Computed values

At the r2SCAN level, an O atom (bonded to 1 In, 1 Ga and 1 Zn; to 1 In, 2 Ga and 1 Zn without the defect; 2.71 Å from the defect) at an O vacancy holding two H (charge +2; as one H on metal and a hydroxyl; the missing O was bonded to 1 In, 1 Ga and 1 Zn; nearest metals Zn at 1.9 Å, Ga at 2.0 Å, In at 2.5 Å, Ga at 2.7 Å and Ga at 3.1 Å) in amorphous InGaZnO4 (remark: not checked against measurements; a learned potential made the glass; without the cell's charged background, about 0.2 eV higher per unit of positive charge; with the core hole its sign may differ) shows an initial-state contribution to the O 1s binding energy shift from the average over O atoms in the defect-free film of 0.13 eV and a change in the atom's initial-state O 1s binding energy on introducing the defect of 0.17 eV.